Simulation summary

crystal & space group & method & result \\
\hline
Ag2PtCl6 & R-3 & optB86b-vdW & cell volume per atom 22.5 Å3/atom \\
Mn$_4$Ni$_5$Sb$_4$ & P$\bar{4}$3m & r2SCAN meta-GGA & maximum on-site magnetic moment 3.89 μ_B; magnetisation μ$_{0M}$ 0.94 T; absolute spin polarisation at the Fermi level 6 %; energy advantage of parallel spin alignment over the best alternative arrangement 109 meV per magnetic atom \\
ZrNI & R-3m & r2SCAN+D3 & total magnetic moment per atom 0.00 μB/atom \\
CuLi$_5$N$_2$ & Immm & r2SCAN meta-GGA & formation energy -0.43 eV per atom \\